DFT results

compound  functional  remark  hopping rate per path in the easiest direction at 25 °C [s⁻¹]  hopping rate per path in the easiest direction at 100 °C [s⁻¹]  hopping rate per path in the easiest direction at 250 °C [s⁻¹]  hopping rate per path in the easiest direction at 400 °C [s⁻¹]
isolated Ru adatom on Ag(100)  transition-state theory on PBEsol with r2SCAN+rVV10's prefactor  the same calculation in r2SCAN+rVV10 missed its lab check on barriers  4.5e-05  0.12  890  130000